Computed values

LDA gives Ca2PbSb2 (space group #71) an elastic Debye temperature of 218.5 K.

PBEsol gives Ti2WRu (space group #225) an elastic Debye temperature of 346.0 K.

PBEsol predicts that AgSn2Te3 (space group Immm) has an elastic Debye temperature of 188.4 K.

PBEsol gives Y2Si3 (space group #43) an elastic Debye temperature of 414.1 K.

PBEsol predicts that YScZr (space group #156) has an elastic Debye temperature of 274.6 K.

PBEsol predicts that Ti2Ru3P2 (space group #160) has an elastic Debye temperature of 458.9 K.

PBEsol gives K2HfF4Br2 (space group #12) an elastic Debye temperature of 143.4 K.

r2SCAN predicts that Si3CO8 (space group C2) has an elastic Debye temperature of 478.6 K.

PBEsol predicts that Cd3Mg2S4Se (space group R3m) has an elastic Debye temperature of 238.6 K.

HISS predicts that MgMoO4 (magnesium molybdate) (space group #14) has an elastic Debye temperature of 241.4 K.

HSE06 predicts that ZrPtZn (space group #63) has an elastic Debye temperature of 271.2 K.

PET-MAD-S 1.6 (machine-learned potential) predicts that TlGaCl2F4 (space group C2/m) has an elastic Debye temperature of 271.4 K.

PBEsol predicts that Nb2RuNi (space group #123) has an elastic Debye temperature of 363.1 K.

PET-OMat-S (machine-learned potential) predicts that Hf5FeS6 (space group #162) (remark: not the ground state) has an elastic Debye temperature of 388.8 K.

PBEsol predicts that BaIrNiAg (space group #160) has an elastic Debye temperature of 199.5 K.

LDA predicts that CdGaAsS (space group R3m) has an elastic Debye temperature of 282.0 K.

HSEsol gives Gd6TeO12 (space group #148) an elastic Debye temperature of 421.1 K.

PBEsol gives ordered GaP0.6Sb0.4 (space group #119) an elastic Debye temperature of 335.9 K.

PBEsol predicts that Cu2CdPbS2Se2 (space group #42) has an elastic Debye temperature of 207.8 K.

MACE-MPA-0 (machine-learned potential) predicts that AuCrO2 (space group #63) has an elastic Debye temperature of 339.0 K.

PBEsol gives HfZrAuZn (space group P4mm) an elastic Debye temperature of 192.1 K.

PBEsol predicts that ordered Sn0.25Ge0.125Si0.625 (space group #35) has an elastic Debye temperature of 386.6 K.

PBEsol predicts that MgLu2TiO6 (space group #148) has an elastic Debye temperature of 466.4 K.

HSE06 predicts that La2Au3Ga (space group Pmm2) has an elastic Debye temperature of 181.7 K.

HSE06 gives La3YBi4 (space group #65) an elastic Debye temperature of 200.2 K.

PBEsol gives Rb2YSbTe4 (space group #10) an elastic Debye temperature of 180.8 K.

PBEsol gives Sr2MgBN3 (space group #123) an elastic Debye temperature of 339.0 K.

PBEsol predicts that Nb4MoN5 (space group #38) has an elastic Debye temperature of 784.8 K.

r2SCAN predicts that TaNbC2 (space group Pmmn) has an elastic Debye temperature of 680.8 K.

PET-OMat-S (machine-learned potential) predicts that Sn4PbGeS2Te4 (space group #8) has an elastic Debye temperature of 165.1 K.

PBEsol gives ordered Ba0.5Ca0.5Cu2Si2 (space group #65) an elastic Debye temperature of 397.2 K.

HISS+SOC predicts that Cu2ZnCl4 (space group I-42m) has an elastic Debye temperature of 192.9 K.